Simulation summary

Task: estimate the r²SCAN+rVV10 result for C16H17N [P21].
Answer: C46 2.4 GPa